Simulation summary

compound; system; theory; remark; AR_↑ [fΩ m²]; specific resistance for spin-down electrons [fΩ m²]
Mn solute at the Σ13(320)[001] symmetric tilt grain boundary of fcc Cu; substituting for Cu, 1.45 solute atoms per nm²; r2SCAN + Landauer transport; "this method missed its lab check on pure metals' clean boundaries; what a magnetic solute adds depends strongly on the functional; may not be converged"; 0.244; 0.383